Compound; Space group; Case; Method; Remark; Surface energy [J m⁻²]
Ag18NiN6Se5O18; P3; (10-11) surface, no spin; DFT (r2SCAN); may be polar; 0.6
Rb2AgIn7; P-4m2; (100) face; DFT (r2SCAN); -; 0.4
BaPd6Ga4; P-6m2; (30-31) face; DFT (r2SCAN); -; 1.1
LiGe3SbTe5; R3m; (10-14) face; r²SCAN+rVV10; may be polar; 0.4